adsorbed atomic Nb on Si-terminated NbSi2(10-12) was studied in rev-vdW-DF2 (remark: this method missed its lab check; the surface itself rearranges), where its formation energy (against Nb(s)) equals 0.30 eV.

Within rev-vdW-DF2, cyclo[CCCH2CHCHCCHCH]* + O* → cyclo[CCCHCHCCHCHCH]* + OH* on Rh(111) is found to have a C-H distance in the transition state (breaking bond) of 1.40 Å, a H-O distance in the transition state (forming bond) of 1.27 Å, a magnitude of the transition state's imaginary frequency (rigid slab) of 1530 cm-1, a net Bader charge on the adsorbate in the transition state of -1.06 e and a zero-point correction to the forward barrier of -0.15 eV.

Within r2SCAN, a Ga atom (bonded to 4 O; 3.94 Å from the defect) at interstitial H (charge +1; as a hydroxyl; nearest metals In at 2.5 Å, In at 2.7 Å, Ga at 2.7 Å, In at 2.8 Å and In at 2.9 Å) in amorphous indium gallium zinc oxide with an atomic ratio of In:Ga:Zn = 10:1:1 (remark: such values missed their lab check; a learned potential made the glass; includes a lasting rearrangement of the glass) is found to have a quadrupole coupling C_Q of ⁷¹Ga of -11.6 MHz and a field-gradient asymmetry η of 0.31.

Within ωB97M-V/SMD//B3LYP-D4, rupture of the silicon–carbon bond of the low-k organosilicate model compound Si(CH3)2(OH)-CH3 by the OH⁻ anion in an aqueous medium (3 further explicit waters, etchant at 1 mol/L, direct path with no adduct) (remark: this method missed its lab check) is found to have an electronic energy of the reactant complex relative to the separated reactants of -51.7 kJ/mol, an electronic energy of the transition state relative to the separated reactants (Si-O forms, Si-C breaks and H transfer) of 93.6 kJ/mol and an electronic energy of the product complex relative to the separated reactants of -146.4 kJ/mol.